Calculated properties

SiBr2I2 bound to the silicon-terminated (10-11) face of hexagonal-phase MoSi2
functional: rev-vdW-DF2
Br-Si bond length of the adsorbed species: 2.22 Å
maximum Si–I bond distance in the adsorbate: 2.47 Å